First-principles data

the gas-phase dissociation Se(CF3)Cl⁻ → Se(CF3) + Cl⁻; ωB97M-V//ωB97X-D3(BJ) (remark: not checked against measurements); fragmentation energy at 0 K: 1.07 eV
the gas-phase dissociation InCl(OEt)⁺ → InCl + OEt⁺ (rearranged); ωB97M-V//ωB97X-D3(BJ) (remark: not checked against measurements; the ion is at best metastable); fragmentation energy at 0 K: -0.27 eV
gas-phase dissociation TiCpMe3⁺ (rearranged) → TiMe3 + Cp⁺; ωB97M-V//ωB97X-D3(BJ) (remark: not checked against measurements); fragmentation energy at 0 K: 5.70 eV
the gas-phase dissociation Ta(CH2Ph)Cl4⁺ → Ta(CH2Ph)Cl3 + Cl⁺; ωB97M-V//ωB97X-D3(BJ) (remark: not checked against measurements); fragmentation energy at 0 K: 8.46 eV